Computed values

Within r²SCAN+rVV10, Ga-doped m-Hf$_{0.5}$Zr$_{0.5}$O$_{2}$ (P21/c), 12.5 cat% Ga, with 3.12% compensating O vacancies (clamped to the polar phase's (001) plane at -2% biaxial strain, in its own lowest orientation, one quasi-random Hf14Zr14Ga4O62 cell) (remark: not checked against measurements) is found to have an energy above the polar Pca2_1 film of -37.1 meV per formula unit.
Within DD-PBE0 on HSE06 geometries, a complex of Ga replacing Al and Zn replacing Al (Ga$_{\mathrm{Al}}$–Zn$_{\mathrm{Al}}$) in aluminium nitride (AlN) (charge +1, spin 1, about Cs symmetry, nucleus: Al with 4 N at 1.87 to 1.91 Å, 1.91 Å from the atom with the most spin, mean of 2 alike) (remark: the isotropic part lacks core polarization) is found to have an isotropic component of the aluminum-27 hyperfine interaction of -11.5 MHz and a ²⁷Al anisotropic hyperfine constant b (A∥ = a + 2b) of 0.59 MHz.
Within DFT-r2SCAN, a complex of Sn replacing Ga and the O vacancy (Sn$_{\mathrm{Ga}}$–V$_{\mathrm{O}}$) in monoclinic gallium sesquioxide (on the Ga site with 4 O neighbours at a mean 1.84 Å and the O site with 3 Ga neighbours at a mean 1.91 Å, net spin 1 μB at charge +2 and 0 μB at charge +1, in a metastable form at charge +2) (remark: one charge is never the lowest (negative U); the pair isn't bound at some charges; such values missed their lab check) is found to have a FWHM at 0 K of the luminescence from electron capture by a centre of charge +2 of 0.47 eV.
An ordered monolayer of the carboxylic acid C19H38O2 (R-COOH → RCOO* + H*, R = octadecyl, H* on a surface anion) on bare monoclinic ZrO2(001) was studied in r²SCAN+rVV10 on rev-vdW-DF2 geometries (remark: not checked against measurements; the surface may rebuild to a lower form; a small difference, which magnifies errors; at one density or more, includes a rearrangement of the surface), where its ΔE$_{rxn}$ per additional molecule for a coverage change from 2.48 to 3.73 nm⁻² (exothermic if negative) equals -3.9 eV.
the decomposition CH$_{3}$NC(CH$_{2}$)NCH$_{2}$* → CH$_{3}$NC(CH$_{2}$)N* + CH$_{2}$* on θ-CuAl$_{2}$(101) with Al/Cu termination was studied in harmonic transition-state theory on optB88-vdW//rev-vdW-DF2 (remark: the same calculation in rev-vdW-DF2 missed its lab check on barriers), where its base-10 logarithm of the forward reaction rate constant in s⁻¹ at 200 °C equals 0.9, its base-10 logarithm of the forward reaction rate constant in s⁻¹ at 300 °C equals 3.2 and its base-10 logarithm of the forward reaction rate constant in s⁻¹ at 400 °C equals 4.7.
Within PBEsol on rescaled r²SCAN geometries (VASP), Ni replacing Al at the coherent twin interface with (111) twin plane in scandium trialuminide (Al$_{3}$Sc) (Pm$\bar{3}$m) (a mirror twin) (remark: not checked against measurements) is found to have an E$_{seg}$ at the site nearest the fault plane, negative for binding of -0.153 eV.
Within RPBE on r²SCAN+rVV10 geometries, one Ca atom on suspended single-layer 1H-WSe$_{2}$ with a vacancy cluster of one W plus its six nearest-neighbour Se atoms (remark: the same calculation in r2SCAN+rVV10 missed its lab check; the empty opening is metastable) is found to have an E$_{bind}$ at the most favourable binding site, free-atom reference, positive when bound of 4.65 eV, a saddle-point energy for permeation relative to the free atom of -4.59 eV, a most favourable site energy, adatom on the perfect sheet taken as zero of -4.59 eV and an energy relative to an adatom on the pristine sheet at the transition state for passing through of -4.53 eV.
A Ga atom (bonded to 5 O; 2.72 Å from the defect) at an O vacancy holding two H (charge +2; as one H on metal and a hydroxyl; the missing O was bonded to 2 In and 1 Ga; nearest metals Ga at 1.8 Å, In at 2.3 Å, In at 2.9 Å, In at 3.7 Å and Ga at 3.7 Å) in amorphous ternary oxide containing indium and gallium in a mole ratio of 1 to 1 was studied in LAK on r²SCAN geometries (remark: such values missed their lab check; a learned potential made the glass), where its ⁷¹Ga NMR quadrupolar coupling parameter C_Q equals -22.7 MHz.
O interstitial defect in the vicinity of the monoclinic HfO$_{2}$(001)/a-SiO$_{2}$ interface (2.1 Å into the monoclinic HfO2 from interface 1, bonded to 1 O at charge +2, bonded to 1 Hf + 2 Si at charge -2, Fermi level at the VBM of monoclinic HfO2, against O2 molecules) was studied in DFT-HSE06 (remark: one site in one model; its depth differs with its charge; not checked against measurements), where its formation energy, charge state +1 equals -0.52 eV.
Within r²SCAN+rVV10, a zero-bias junction of w-ZnO(0001) with Ti-terminated TiN(111) on both sides (8 cation planes thick, rock-salt TiN strained to fit the film, single domain, at the interface that the polarization points toward) (remark: not checked against measurements; an interface reacted; the film reconstructed here) is found to have a number of contacts per unit area between film O and electrode Ti atoms of 19.0 per nm², a minimum d(O–Ti) across the interface (film O, electrode Ti) of 1.92 Å, a mean separation of film O and electrode Ti atoms in contact across the interface of 1.98 Å, a number of contacts per unit area between film Zn and electrode Ti atoms of 25.3 per nm², a minimum d(Zn–Ti) across the interface (film Zn, electrode Ti) of 2.60 Å and a mean separation of film Zn and electrode Ti atoms in contact across the interface of 2.88 Å.
A Zn atom (bonded to 4 O; 3.56 Å from the defect) at interstitial H (charge -1; as H on metal; nearest metals Zn at 1.7 Å, Zn at 1.8 Å, Zn at 2.8 Å, Zn at 3.3 Å and Zn at 3.4 Å) in amorphous Ga-Zn oxide (Ga:Zn = 1:5) was studied in DFT-r2SCAN (remark: not checked against measurements; a learned potential made the glass; usually not the lowest form at this charge; without the cell's charged background, about 0.2 eV higher per unit of positive charge; with the core hole its sign may differ), where its Zn 1s binding energy shift in the initial-state approximation, relative to the Zn mean in the pristine film equals -0.42 eV and its Zn 1s BE shift (initial state only, same atom, defective minus pristine) equals 0.00 eV.
A complex of Be replacing B and the As vacancy (Be$_{\mathrm{B}}$–V$_{\mathrm{As}}$) in cubic boron monoarsenide (charge 0, atom: As with 3 B at 2.06 to 2.09 Å and 1 Be at 2.18 Å, 2.2 Å from the defect) was studied in HSE06 ΔSCF on r²SCAN geometries (remark: such values missed their lab check; one k-point can split like atoms by about 0.3 eV), where its E$_{B}$(As 3d) − E$_{B}$(As 3d, perfect crystal) equals -0.64 eV.